r2SCAN+U predicts that Mn2P3O12 (space group R-3, rhombohedral) has a (ρλ)_max (worst transport axis) of 148 ×10⁻¹⁶ Ω m² and a spin polarisation of the current of -100 %.